Calculated properties

At the HSE06 level, LiNbO3-type ZnTiO3 shows a computed maximum gap around the Fermi energy of 4.643 eV and a computed E_LUMO − E_HOMO of 4.643 eV. In experiments on ZnTiO3 (R-3), the band gap is 3.06 eV.